Calculated properties

At the r²SCAN level, BaBi2O4 in C2/m shows an average potential for lithium uptake down to 1.5 V of 1.76 V, a Li storage capacity down to 1.5 V of 260 mAh/g, a volume expansion on discharge to 1.5 V vs. Li metal of 24 % and a theoretical Bi redox share of the capacity, assuming full reduction of 100 %.